MgO (space group Fm-3m), S on O's site, in its lowest form at each charge by HSE (remark: the supercell may bias an open shell's anisotropy; a charge isn't stable at this strain; not checked against measurements) -> ε(+1/0) − E<sub>VBM</sub> at +2% (001) biaxial strain, lowest-energy orientation 0.566 eV
c-BN, zinc-for-boron substitution, lowest-energy configuration for each charge state by HSE (remark: a charge isn't stable at this strain; not checked against measurements) -> ε(+1/0) − E<sub>VBM</sub> at +2% (001) biaxial strain, lowest-energy orientation -0.099 eV